Compound  Space group  System  Functional  Result
CoGePdSi  No. 4  -  GGA-PBEsol  average DOS within approximately ±0.2 eV of the Fermi level 0.496 states/eV per atom
(11-20) ClFTi surface  No. 194  slab thickness = 6.1 Å  DFT-LDA  average DOS within approximately ±0.2 eV of the Fermi level 0.858 states/eV per atom; DOS spin polarization near E_F 17.77 %; maximum local spin moment 0.499 Bohr magnetons